Simulation summary

Crystal, Symmetry, Functional, Net moment [μB/atom]
α-technetium trichloride, -, r2SCAN+rVV10, 0.0
SnPtSr, "Pnma, No. 62", PBE, 0.0
AlMg3LuYb3, "R-3m, No. 166", r²SCAN, 0.0
Fe4BaRbP4, "Cmmm, No. 65", r²SCAN, 0.0